Relaxed structures from a DFT study of Cl substituting for Ni at the coincidence interface of Pnma NiSi(010) with two sheets of graphene

They can include metastable forms and reference structures, such as a clean host or a free molecule. Learned potentials proposed many of the starting structures, and made any amorphous part.

A slab (C84ClNi64Si65), relaxed in r2SCAN+rVV10 with the first 58 atoms held:
214
Lattice="5.0979 5.5565 0 -10.1958 11.1131 0 0 0 31.92" pbc="T T F"
C -0.594 2.065 9.863
C 0.781 2.507 9.867
C -1.647 3.036 9.866
C 1.106 3.917 9.866
C -1.322 4.446 9.875
C 2.48 4.359 9.868
C 0.053 4.889 9.871
C -3.749 4.976 9.891
C -2.375 5.417 9.891
C 2.805 5.77 9.868
C -4.802 5.947 9.9
C 4.179 6.213 9.862
C 0.378 6.3 9.873
C 1.752 6.742 9.866
C -2.049 6.828 9.9
C -0.675 7.27 9.892
C -4.477 7.357 9.908
C -3.103 7.799 9.903
C -6.905 7.886 9.902
C 2.077 8.152 9.867
C -5.531 8.328 9.909
C -0.35 8.68 9.893
C -7.959 8.858 9.888
C 1.024 9.122 9.882
C -2.778 9.209 9.908
C -5.206 9.739 9.904
C -1.403 9.651 9.904
C -3.831 10.181 9.909
C -7.634 10.268 9.876
C -6.26 10.71 9.884
C -1.078 11.061 9.904
C -8.687 11.239 9.863
C -3.506 11.59 9.909
C -2.132 12.033 9.91
C -5.935 12.12 9.878
C -8.362 12.648 9.864
C -4.56 12.562 9.895
C -6.988 13.09 9.866
C -4.235 13.972 9.882
C -6.663 14.5 9.867
C -5.289 14.943 9.87
C -4.963 16.354 9.863
Si -2.741 3.088 13.341
Si 2.358 3.109 13.333
Si -0.199 5.089 13.341
Si -2.754 8.647 13.346
Si -7.851 8.66 13.332
Si -5.306 10.656 13.338
Si -0.206 10.655 13.345
Si -5.287 16.213 13.329
Ni 0.627 1.664 13.402
Ni -1.927 6.532 13.411
Ni 3.173 6.527 13.409
Ni -4.482 7.213 13.417
Ni 0.625 7.204 13.419
Ni -7.029 12.102 13.413
Ni -1.935 12.096 13.412
Ni -4.481 12.772 13.406
C 0.379 1.084 6.507
C -0.675 2.057 6.508
C 2.078 2.936 6.507
C -0.35 3.465 6.509
C 1.024 3.909 6.508
C -2.777 3.995 6.515
C -1.403 4.438 6.513
C 3.777 4.788 6.508
C -3.831 4.968 6.521
C 1.35 5.318 6.509
C -1.078 5.847 6.515
C 2.724 5.761 6.508
C 0.296 6.291 6.513
C -3.506 6.376 6.523
C -2.132 6.82 6.521
C -5.933 6.905 6.526
C 3.049 7.17 6.508
C -4.559 7.349 6.526
C 0.621 7.699 6.515
C -6.987 7.878 6.524
C 1.995 8.143 6.513
C -1.806 8.228 6.523
C -0.432 8.672 6.521
C -4.234 8.757 6.526
C -2.86 9.201 6.526
C -6.661 9.287 6.521
C -5.287 9.73 6.524
C -0.107 10.08 6.523
C -7.715 10.259 6.516
C -2.534 10.61 6.526
C -4.962 11.139 6.521
C -1.16 11.053 6.526
C -3.588 11.582 6.524
C -7.39 11.668 6.513
C -6.016 12.112 6.516
C -8.443 12.641 6.509
C -3.263 12.991 6.521
C -5.69 13.52 6.513
C -4.316 13.964 6.516
C -6.744 14.493 6.509
C -3.991 15.372 6.513
C -5.045 16.345 6.509
Si -0.928 2.232 14.946
Si -3.488 5.946 14.945
Si 1.619 5.943 14.95
Si -6.045 7.806 14.945
Si -0.939 7.798 14.944
Si -3.491 11.515 14.948
Si -6.032 13.36 14.948
Ni 0.731 3.763 14.959
Ni -1.825 4.418 14.959
Ni 3.285 4.427 14.962
Ni -4.38 9.329 14.951
Ni 0.725 9.32 14.955
Ni -6.927 9.989 14.956
Ni -1.832 9.983 14.955
Si -8.586 11.519 14.951
Ni -4.369 14.889 14.955
Si -2.772 3.154 16.605
Si 2.334 3.17 16.617
Si -0.223 5.018 16.61
Ni -1.908 6.527 16.63
Ni 3.203 6.527 16.642
Ni -4.465 7.217 16.633
Ni 0.643 7.208 16.632
Si -7.875 8.74 16.619
Si -2.785 8.72 16.602
Si -5.327 10.588 16.609
Si -0.235 10.583 16.602
Ni -6.999 12.097 16.645
Ni -1.91 12.098 16.64
Ni -4.455 12.782 16.641
Si -5.308 16.137 16.622
Ni 0.651 1.661 16.651
Si -0.949 2.249 18.291
Ni 0.737 3.752 18.292
Ni -1.827 4.426 18.273
Ni 3.291 4.435 18.295
Si -3.522 5.928 18.272
Si 1.598 5.931 18.282
Si -6.061 7.824 18.284
Si -0.967 7.804 18.273
Ni -4.374 9.324 18.285
Ni 0.721 9.306 18.271
Ni -6.91 10.005 18.302
Ni -1.834 9.988 18.275
Si -8.587 11.512 18.311
Si -3.51 11.506 18.287
Si -6.045 13.369 18.302
Ni -4.357 14.883 18.307
Si -2.779 3.15 19.93
Si -0.238 5.021 19.936
Ni -1.932 6.513 19.913
Ni 3.195 6.531 19.941
Ni -4.477 7.203 19.939
Ni 0.631 7.203 19.923
Si -2.801 8.699 19.926
Si -0.245 10.573 19.93
Ni -1.911 12.107 19.928
Ni 0.649 1.663 19.966
Si 2.346 3.171 19.966
Si -7.857 8.752 19.983
Si -5.307 10.594 19.973
Ni -6.986 12.109 19.985
Ni -4.443 12.789 19.95
Si -5.311 16.148 19.971
Si -0.989 2.248 21.636
Ni 0.728 3.747 21.573
Ni -1.85 4.413 21.587
Ni 3.28 4.457 21.63
Si -3.546 5.911 21.604
Si 1.603 5.957 21.604
Si -6.044 7.831 21.616
Si -0.98 7.761 21.58
Ni -4.365 9.332 21.649
Ni 0.705 9.273 21.573
Ni -1.864 9.975 21.55
Si -3.494 11.549 21.639
Ni -4.354 14.905 21.636
Ni -6.89 10.025 21.654
Si -8.577 11.528 21.655
Si -5.993 13.365 21.66
Si -0.215 5.015 23.221
Ni -1.954 6.468 23.214
Ni 0.606 7.212 23.218
Si -2.727 8.614 23.204
Si -0.384 10.507 23.172
Ni -1.924 12.187 23.244
Ni 0.626 1.68 23.268
Si 2.304 3.172 23.281
Ni 3.138 6.615 23.34
Ni -4.467 7.128 23.317
Si -7.861 8.758 23.333
Ni -6.933 12.115 23.317
Si -5.357 16.207 23.311
Si -2.848 3.257 23.37
Si -5.205 10.624 23.383
Ni -4.407 12.772 23.367
Ni 0.756 3.764 24.802
Ni 3.238 4.494 24.803
Ni 0.409 9.183 24.78
Ni -4.116 9.273 24.804
Ni -6.836 10.032 24.805
Ni -4.339 14.951 24.811
Si -0.993 2.406 24.894
Ni -1.711 4.609 24.89
Si -3.633 5.677 24.912
Si -8.586 11.479 24.876
Si -6.069 13.547 24.855
Si 1.474 5.904 24.986
Si -5.984 7.968 24.974
Si -3.221 11.386 25.079
Si -0.736 6.974 25.178
Ni -0.801 11.301 25.255
Si -1.839 9.245 25.428
Cl -3.803 12.138 26.953

A slab (C84ClNi64Si65), relaxed in r2SCAN+rVV10 with the first 58 atoms held:
214
Lattice="5.0979 5.5565 0 -10.1958 11.1131 0 0 0 31.92" pbc="T T F"
C -0.594 2.065 9.863
C 0.781 2.507 9.867
C -1.647 3.036 9.866
C 1.106 3.917 9.866
C -1.322 4.446 9.875
C 2.48 4.359 9.868
C 0.053 4.889 9.871
C -3.749 4.976 9.891
C -2.375 5.417 9.891
C 2.805 5.77 9.868
C -4.802 5.947 9.9
C 4.179 6.213 9.862
C 0.378 6.3 9.873
C 1.752 6.742 9.866
C -2.049 6.828 9.9
C -0.675 7.27 9.892
C -4.477 7.357 9.908
C -3.103 7.799 9.903
C -6.905 7.886 9.902
C 2.077 8.152 9.867
C -5.531 8.328 9.909
C -0.35 8.68 9.893
C -7.959 8.858 9.888
C 1.024 9.122 9.882
C -2.778 9.209 9.908
C -5.206 9.739 9.904
C -1.403 9.651 9.904
C -3.831 10.181 9.909
C -7.634 10.268 9.876
C -6.26 10.71 9.884
C -1.078 11.061 9.904
C -8.687 11.239 9.863
C -3.506 11.59 9.909
C -2.132 12.033 9.91
C -5.935 12.12 9.878
C -8.362 12.648 9.864
C -4.56 12.562 9.895
C -6.988 13.09 9.866
C -4.235 13.972 9.882
C -6.663 14.5 9.867
C -5.289 14.943 9.87
C -4.963 16.354 9.863
Si -2.741 3.088 13.341
Si 2.358 3.109 13.333
Si -0.199 5.089 13.341
Si -2.754 8.647 13.346
Si -7.851 8.66 13.332
Si -5.306 10.656 13.338
Si -0.206 10.655 13.345
Si -5.287 16.213 13.329
Ni 0.627 1.664 13.402
Ni -1.927 6.532 13.411
Ni 3.173 6.527 13.409
Ni -4.482 7.213 13.417
Ni 0.625 7.204 13.419
Ni -7.029 12.102 13.413
Ni -1.935 12.096 13.412
Ni -4.481 12.772 13.406
C 0.431 1.102 6.506
C -0.622 2.075 6.506
C 2.131 2.954 6.506
C -0.297 3.483 6.507
C 1.077 3.927 6.506
C -2.724 4.012 6.513
C -1.35 4.456 6.511
C 3.83 4.806 6.506
C -3.778 4.985 6.519
C 1.403 5.335 6.507
C 2.776 5.779 6.506
C -1.025 5.864 6.514
C 0.349 6.308 6.511
C -3.453 6.394 6.521
C -2.079 6.837 6.519
C -5.88 6.923 6.524
C 3.102 7.187 6.506
C -4.506 7.367 6.524
C 0.674 7.717 6.513
C -6.934 7.896 6.522
C -1.753 8.246 6.521
C 2.048 8.16 6.511
C -0.379 8.69 6.519
C -4.181 8.775 6.524
C -2.807 9.219 6.524
C -6.608 9.304 6.519
C -5.234 9.748 6.522
C -0.054 10.098 6.521
C -7.662 10.277 6.514
C -2.482 10.627 6.524
C -1.108 11.071 6.524
C -4.909 11.156 6.52
C -3.535 11.6 6.522
C -7.337 11.686 6.511
C -5.963 12.129 6.514
C -8.39 12.659 6.507
C -3.21 13.009 6.52
C -5.637 13.538 6.511
C -4.263 13.982 6.514
C -6.691 14.511 6.507
C -3.938 15.39 6.511
C -4.992 16.363 6.507
Si -0.928 2.232 14.946
Si -3.485 5.944 14.945
Si -6.044 7.806 14.946
Si -0.933 7.794 14.946
Si -3.492 11.516 14.949
Si -6.036 13.362 14.947
Ni 0.733 3.763 14.956
Ni -1.821 4.417 14.96
Ni 3.283 4.428 14.959
Si 1.618 5.944 14.952
Ni -4.38 9.329 14.954
Ni 0.729 9.318 14.954
Ni -6.929 9.991 14.952
Ni -1.831 9.982 14.956
Si -8.587 11.523 14.953
Ni -4.373 14.89 14.952
Ni 0.647 1.666 16.65
Si -2.764 3.151 16.608
Si 2.329 3.182 16.624
Si -0.214 5.008 16.619
Ni -1.899 6.519 16.629
Ni 3.203 6.527 16.644
Ni -4.463 7.214 16.635
Ni 0.651 7.202 16.642
Si -7.883 8.741 16.61
Si -2.781 8.71 16.595
Si -5.333 10.596 16.604
Si -0.23 10.581 16.598
Ni -7.005 12.105 16.649
Ni -1.91 12.099 16.638
Ni -4.461 12.787 16.639
Si -5.315 16.139 16.619
Si -0.943 2.237 18.308
Ni 0.741 3.751 18.31
Ni -1.816 4.417 18.281
Ni 3.296 4.439 18.314
Si -3.511 5.915 18.263
Si 1.611 5.931 18.298
Si -6.068 7.841 18.27
Si -0.958 7.8 18.27
Ni -4.376 9.329 18.275
Ni 0.731 9.298 18.268
Ni -6.925 10.013 18.286
Ni -1.83 9.987 18.252
Si -8.607 11.518 18.311
Si -3.517 11.509 18.281
Si -6.051 13.381 18.3
Ni -4.364 14.892 18.304
Si -2.771 3.145 19.944
Ni -1.925 6.508 19.907
Ni -4.475 7.202 19.905
Ni 0.638 7.2 19.929
Si -2.78 8.686 19.893
Si -5.336 10.606 19.944
Si -0.238 10.576 19.912
Ni -1.911 12.106 19.889
Ni -4.455 12.803 19.949
Ni 0.655 1.664 19.985
Si 2.346 3.192 20
Si -0.231 5.016 19.955
Ni 3.206 6.528 19.981
Si -7.872 8.766 19.984
Ni -7.001 12.119 19.966
Si -5.309 16.135 20.01
Ni -4.356 9.306 21.545
Ni -1.846 9.964 21.522
Ni 0.724 3.752 21.608
Ni -1.855 4.417 21.599
Si -3.548 5.924 21.593
Si 1.611 5.965 21.633
Si -6.052 7.83 21.575
Si -0.993 7.769 21.579
Ni 0.706 9.284 21.57
Si -3.463 11.523 21.578
Si -0.959 2.226 21.682
Ni 3.28 4.451 21.701
Ni -6.892 10.025 21.659
Si -8.564 11.543 21.674
Si -6.029 13.373 21.663
Ni -4.357 14.914 21.697
Si -0.242 5.066 23.213
Ni -1.99 6.511 23.222
Ni 0.587 7.241 23.213
Si -2.783 8.669 23.2
Si -0.393 10.51 23.174
Si -5.168 10.622 23.222
Ni -1.918 12.167 23.193
Ni -4.394 12.806 23.223
Si 2.291 3.112 23.336
Ni -4.489 7.158 23.284
Ni 0.644 1.627 23.351
Si -2.855 3.249 23.356
Ni 3.158 6.606 23.372
Si -7.897 8.768 23.37
Ni -6.917 12.131 23.38
Si -5.282 16.123 23.455
Ni 3.193 4.511 24.741
Ni -6.697 9.96 24.74
Ni 0.72 3.818 24.773
Ni 0.435 9.215 24.773
Ni -4.164 9.377 24.849
Si -5.845 13.748 24.808
Si -1.001 2.457 24.855
Ni -1.753 4.63 24.867
Si -3.653 5.738 24.915
Si -8.496 11.241 24.859
Si 1.447 5.943 24.979
Si -5.97 7.913 25.008
Si -3.056 11.443 25.125
Si -0.758 6.98 25.193
Ni -0.805 11.287 25.309
Ni -5.191 11.713 25.282
Si -1.826 9.216 25.406
Cl -8.982 11.601 26.852

A slab (C84Ni65Si65), relaxed in r2SCAN+rVV10 with the first 58 atoms held:
214
Lattice="5.0979 5.5565 0 -10.1958 11.1131 0 0 0 31.92" pbc="T T F"
C -0.594 2.065 9.863
C 0.781 2.507 9.867
C -1.647 3.036 9.866
C 1.106 3.917 9.866
C -1.322 4.446 9.875
C 2.48 4.359 9.868
C 0.053 4.889 9.871
C -3.749 4.976 9.891
C -2.375 5.417 9.891
C 2.805 5.77 9.868
C -4.802 5.947 9.9
C 4.179 6.213 9.862
C 0.378 6.3 9.873
C 1.752 6.742 9.866
C -2.049 6.828 9.9
C -0.675 7.27 9.892
C -4.477 7.357 9.908
C -3.103 7.799 9.903
C -6.905 7.886 9.902
C 2.077 8.152 9.867
C -5.531 8.328 9.909
C -0.35 8.68 9.893
C -7.959 8.858 9.888
C 1.024 9.122 9.882
C -2.778 9.209 9.908
C -5.206 9.739 9.904
C -1.403 9.651 9.904
C -3.831 10.181 9.909
C -7.634 10.268 9.876
C -6.26 10.71 9.884
C -1.078 11.061 9.904
C -8.687 11.239 9.863
C -3.506 11.59 9.909
C -2.132 12.033 9.91
C -5.935 12.12 9.878
C -8.362 12.648 9.864
C -4.56 12.562 9.895
C -6.988 13.09 9.866
C -4.235 13.972 9.882
C -6.663 14.5 9.867
C -5.289 14.943 9.87
C -4.963 16.354 9.863
Si -2.741 3.088 13.341
Si 2.358 3.109 13.333
Si -0.199 5.089 13.341
Si -2.754 8.647 13.346
Si -7.851 8.66 13.332
Si -5.306 10.656 13.338
Si -0.206 10.655 13.345
Si -5.287 16.213 13.329
Ni 0.627 1.664 13.402
Ni -1.927 6.532 13.411
Ni 3.173 6.527 13.409
Ni -4.482 7.213 13.417
Ni 0.625 7.204 13.419
Ni -7.029 12.102 13.413
Ni -1.935 12.096 13.412
Ni -4.481 12.772 13.406
C 0.362 1.069 6.508
C -0.692 2.042 6.508
C 2.061 2.921 6.508
C -0.366 3.45 6.509
C 1.008 3.894 6.508
C -2.794 3.979 6.515
C -1.42 4.423 6.513
C 3.76 4.773 6.508
C -3.848 4.952 6.521
C 1.333 5.302 6.509
C 2.707 5.746 6.508
C -1.095 5.832 6.516
C 0.279 6.275 6.513
C -3.522 6.361 6.523
C -2.148 6.804 6.521
C -5.95 6.89 6.526
C 3.032 7.154 6.509
C -4.576 7.334 6.526
C 0.605 7.684 6.515
C -7.003 7.863 6.524
C 1.978 8.127 6.513
C -1.823 8.213 6.523
C -4.251 8.742 6.526
C -0.449 8.657 6.521
C -2.877 9.186 6.526
C -6.678 9.271 6.521
C -5.304 9.715 6.524
C -0.124 10.065 6.523
C -7.732 10.244 6.516
C -2.551 10.594 6.526
C -1.177 11.038 6.526
C -4.979 11.123 6.521
C -3.605 11.567 6.524
C -7.406 11.653 6.513
C -6.032 12.096 6.516
C -8.46 12.626 6.509
C -3.28 12.976 6.521
C -5.707 13.505 6.513
C -4.333 13.949 6.516
C -6.761 14.478 6.509
C -4.008 15.357 6.513
C -5.061 16.33 6.509
Si -0.929 2.232 14.946
Si -3.486 5.944 14.945
Si -6.044 7.805 14.945
Si -0.937 7.796 14.945
Si -3.49 11.515 14.948
Si -6.034 13.361 14.948
Ni 0.73 3.763 14.955
Ni -1.823 4.418 14.962
Ni 3.283 4.428 14.961
Si 1.617 5.944 14.951
Ni -4.38 9.329 14.953
Ni 0.727 9.318 14.953
Ni -6.927 9.989 14.955
Ni -1.831 9.982 14.957
Si -8.587 11.521 14.952
Ni -4.371 14.89 14.956
Ni 0.647 1.665 16.648
Si -2.772 3.153 16.608
Si 2.327 3.176 16.617
Si -0.22 5.012 16.616
Ni -1.904 6.523 16.631
Ni 3.2 6.528 16.643
Ni -4.462 7.213 16.634
Ni 0.644 7.205 16.637
Si -7.876 8.738 16.615
Si -2.779 8.714 16.601
Si -5.329 10.593 16.606
Si -0.232 10.579 16.603
Ni -7.002 12.101 16.646
Ni -1.907 12.096 16.639
Ni -4.456 12.784 16.641
Si -5.312 16.142 16.62
Si -0.948 2.244 18.3
Ni 0.736 3.752 18.304
Ni -1.823 4.422 18.279
Ni 3.288 4.44 18.297
Si -3.514 5.921 18.27
Si 1.597 5.933 18.291
Si -6.06 7.826 18.279
Si -0.963 7.796 18.279
Ni -4.371 9.323 18.275
Ni 0.724 9.301 18.277
Ni -6.917 10.008 18.292
Ni -1.829 9.984 18.273
Si -8.596 11.519 18.31
Si -3.506 11.504 18.282
Si -6.05 13.378 18.297
Ni -4.361 14.889 18.303
Si -2.78 3.153 19.943
Ni -1.93 6.51 19.922
Ni -4.471 7.199 19.924
Ni 0.631 7.199 19.937
Si -2.794 8.693 19.919
Si -5.311 10.601 19.949
Si -0.24 10.57 19.933
Ni -1.909 12.103 19.922
Ni -4.446 12.79 19.941
Ni 0.648 1.667 19.978
Si 2.345 3.177 19.976
Si -0.239 5.015 19.952
Ni 3.193 6.532 19.958
Si -7.86 8.749 19.969
Ni -6.99 12.115 19.969
Si -5.315 16.15 19.976
Ni -1.865 9.965 21.549
Ni 0.727 3.747 21.596
Ni -1.856 4.416 21.607
Si -3.549 5.921 21.617
Si 1.606 5.955 21.623
Si -6.028 7.837 21.586
Si -0.988 7.76 21.599
Ni -4.365 9.331 21.613
Ni 0.704 9.273 21.583
Ni -6.883 10.029 21.623
Si -3.499 11.535 21.619
Ni -4.351 14.9 21.627
Si -0.988 2.246 21.655
Ni 3.281 4.449 21.652
Si -8.572 11.527 21.652
Si -5.997 13.36 21.659
Si -0.222 5.025 23.235
Ni -1.967 6.484 23.242
Ni 0.607 7.217 23.23
Si -2.775 8.631 23.217
Si -0.389 10.501 23.178
Ni -1.915 12.172 23.175
Ni 0.636 1.671 23.28
Si 2.335 3.143 23.303
Ni -4.487 7.123 23.341
Si -7.843 8.761 23.303
Ni -6.924 12.107 23.333
Ni -4.402 12.768 23.32
Si -5.345 16.188 23.314
Si -2.855 3.259 23.39
Ni 3.151 6.604 23.367
Si -5.213 10.6 23.361
Ni 0.767 3.757 24.795
Ni 3.271 4.445 24.819
Ni 0.376 9.179 24.796
Ni -6.837 10.024 24.829
Ni -4.31 14.929 24.826
Si -0.992 2.416 24.901
Ni -1.716 4.617 24.902
Si -3.656 5.669 24.935
Ni -4.147 9.294 24.857
Si -8.586 11.461 24.873
Si 1.504 5.884 24.981
Si -6.038 7.952 24.994
Si -3.218 11.409 25.007
Si -6.068 13.449 24.993
Si -0.71 6.964 25.2
Ni -0.845 11.295 25.264
Si -1.866 9.229 25.455
Ni -4.25 12.977 26.131
